Simulation summary

With r2SCAN, of the electrons alone, at long wavelengths, we obtain for Y2MgZrO6 [P21/c] a n_max − n_min of 0.059 and an index of refraction (n) of 2.023.
With r2SCAN, of the electrons alone, at long wavelengths, we obtain for YAlO3 [P63cm] a n_max − n_min of 0.043 and an index of refraction (n) of 1.881. When YAlO3 (Pnma) is measured, the size of the birefringence is 0.017 (single crystal, at 589 nm) and the refractive index is 1.95 (single crystal, at 370 nm, Ce-activated).
With HSE06, of the electrons alone, at long wavelengths, we obtain for Sc2HfO5 [Cmcm] a n_max − n_min of 0.043 and an index of refraction (n) of 1.903.
Calculations on Sr2ZrSnSi2O10 [P-1] with HSE06, of the electrons alone, at long wavelengths yield a n_max − n_min of 0.051 and an index of refraction (n) of 1.782.